AgZn2AlS4 [Pmn21] by HSE06+D3 → calculated min. direct gap 3.41 eV, ρ 4.11 g/cc, ΔE vs. competing phases 9 meV per atom
LiGaSb2 [Pca21], (111) facet by r2SCAN+rVV10 (remark: perhaps lowered by a distortion) → γ_surf 0.5 J/m2
Ni2ZnGe [Fm-3m], spin-orbit: if heavy by DFT-r2SCAN → r2SCAN electron-phonon resistivity at room temperature in the lowest-resistivity direction, including any SOC correction 15.09 μΩ cm, resistivity anisotropy ρ_max/ρ_min (r2SCAN, with any spin-orbit correction) 1.00, phonon-limited resistivity at 77 K from the Ziman formula (r2SCAN, including any spin-orbit correction) 3.05 μΩ cm, r2SCAN phonon-limited temperature coefficient of resistivity α at room temperature with any correction for spin-orbit coupling 0.347 % per K, Drude relaxation time at room temperature (r2SCAN, with any spin-orbit correction) 6.7 fs, Drude plasma energy at the r2SCAN level, with any correction for the spin-orbit interaction 6.96 eV
CdIn [P4/mmm], (101) facet by r2SCAN+rVV10 → E_vac − E_F 4.0 eV
In2Al2Bi3As [Cmm2] by r2SCAN, with independent particles → extinction coefficient k of the film at 365 nm 2.58, n (film, λ = 365 nm) 3.94
Ti2Ge [P-62m] by DFT-r2SCAN → shear modulus of elasticity 81 GPa, Young's modulus E 205 GPa
MoReSi2 [P21], (011) facet by DFT-r2SCAN → γ_surf 2.3 J/m2
HgZn2BeSe4 [I-4] by a fit to the RPA's screening (on r2SCAN's bands) → range-separation parameter of the model dielectric function 1.22 Å⁻¹
CuBe3AlO5 [P3m1] by r2SCAN+U → mean atomic volume 8 Å³ per atom
NbFeSb half-Heusler by DFT-r2SCAN → shear modulus of elasticity 89 GPa, Young's modulus E 229 GPa
Nb5TcNi2B6 [Cm], (001) surface, no spin by DFT-r2SCAN → γ_surf 3.2 J/m2
SrBe2Si2O7 [Pmn21] by G0W0 with spin-orbit coupling → calculated energy band gap 8.9 eV